DFT results

PET-OMat-S (machine-learned potential) run on LaRu2GeSi (#107) (remark: without LO-TO splitting) finished: highest zone-center phonon = 379 cm⁻¹
LDA run on tantalum(IV) sulfide (#166) finished: density of states within about 0.2 eV of the Fermi level = 0.478 states/eV per atom, mean Fermi velocity = 5.419 10⁵ m/s
PET-MAD-S 1.6 (machine-learned potential) run on ordered InAs0.5P0.25Sb0.25 (#82), under biaxial strain of +1% in the (001) plane finished: lowest optical phonon at the zone centre (negative if imaginary) = 53.81 cm⁻¹
r2SCAN run on ordered HgSi0.25Ge0.75Te (#156) finished: lattice constant a = 8.381 Å, lattice constant c = 5.596 Å, density = 7.604 g/cm³, mean distance to the nearest neighbour = 2.820 Å, shortest distance from Te to its first shell of neighbours = 2.725 Å, longest distance from Te to its first shell of neighbours = 2.864 Å
MACE-MPA-0 (machine-learned potential) run on Sr3CaSO3 (#221) finished: Poisson's ratio (Hill average) = 0.209, longitudinal speed of sound in a polycrystal = 5.715 km/s, transverse speed of sound in a polycrystal = 3.468 km/s, elastic Debye temperature = 421.6 K
rev-vdW-DF2 run on barium tin telluride BaSn2Te3 (#164) (remark: doubtful: it includes the strain energy of another functional's geometry) finished: formation energy = -0.77 eV per atom
PBEsol run on RbMgAsBr6 (#149) finished: volume = 34.4 Å³ per atom
HSE06 run on CoNiAgIr intermetallic (#25), +1% axial strain in the [010] direction finished: density of states within about 0.2 eV of the Fermi level = 0.333 states/eV per atom, spin polarisation near the Fermi level = -16.08 %, largest spin moment on one atom = 2.351 μB, energy relative to the unstrained cell = 1.063 meV/atom, uniaxial stress, positive in tension = 2.458 GPa
r2SCAN+rVV10 run on cesium lead bromide Cs2PbBr4 (#12), under biaxial strain of +2% in the (010) plane finished: energy relative to the unstrained cell = 2.786 meV/atom, mean in-plane stress, positive in tension = 0.570 GPa
DD-RSH-CAM run on wurtz-kesterite CZSiS, +2% axial strain along [100] at fixed cross-section finished: theoretical smallest direct gap = 3.568 eV; vs measured: unstrained Cu2ZnSiS4 (wurtz-stannite, Pmn21): smallest direct gap = 3.39 eV (single crystal, E perpendicular to c, extrapolated to 0 K, piezoreflectance)
PBEsol run on sodium aluminum silicide NaAlSi (#187) finished: lowest optical phonon at the zone centre (negative if imaginary) = 121.6 cm⁻¹
vdW-DF-C09 run on titanium monosilicide (#194) finished: formation energy = -0.58 eV per atom; vs measured: TiSi (Pnma): formation enthalpy = -159 kJ/mol
HSE06 run on zinc palladium arsenide ZnPd5As (#123) finished: elastic constant C33 = 208.3 GPa, elastic constant C44 = 68.04 GPa, Poisson's ratio (Hill average) = 0.338, longitudinal speed of sound in a polycrystal = 4.762 km/s, transverse speed of sound in a polycrystal = 2.354 km/s, elastic Debye temperature = 316.4 K
PBEsol run on β-MoB (Cmcm), -0.8% biaxial strain in the (001) plane finished: density of states within about 0.2 eV of the Fermi level = 0.431 states/eV per atom, mean Fermi velocity = 6.027 10⁵ m/s, energy relative to the unstrained cell = 2.558 meV/atom, mean in-plane stress, positive in tension = -5.130 GPa
MS1 run on HfMoNi6 (P-6m2) finished: volume = 11.9 Å³ per atom
HSEsol run on Ir4PdAuZn6 intermetallic (#139) finished: volume = 13.6 Å³ per atom
PBEsol run on Na2AgBi (Cmcm) finished: lowest optical phonon at the zone centre (negative if imaginary) = 42.49 cm⁻¹, mean lattice thermal conductivity at 300 K = 0.950 W/(m K), mean lattice thermal conductivity at 300 K with a single isotope of each element = 0.950 W/(m K)
HSE06 run on rubidium potassium thallium iodide Rb2KTlI4 (#10) (remark: without LO-TO splitting) finished: highest zone-center phonon = 101 cm⁻¹
LDA run on Sb3AsNb4O16 (#1) (remark: doubtful) finished: electron effective mass = 1.80 electron masses
r2SCAN run on lithium scandium nickel silicide LiScNiSi (#216), under biaxial strain of +1.2% in the (001) plane finished: theoretical band gap = 0.77 eV
HSE06 run on Cu2Al (P-3m1) finished: theoretical band gap = 0.00 eV
r2SCAN run on YInP2O8 (#119) finished: theoretical band gap = 4.12 eV
HSE06+BSE run on boron monosulfide (#164) finished: binding energy of the lowest direct exciton = 0.402 eV, energy of the lowest bright exciton = 3.917 eV, refractive index at 589 nm with excitons = 2.608
rVV10+SOC run on Hf2VSe4Te2 (#156), fixed Hf2SnSe4Te2 cell finished: density of states within about 0.2 eV of the Fermi level = 0.424 states/eV per atom, largest spin moment on one atom = 1.512 μB, largest orbital moment on one atom, in size = 0.040 μB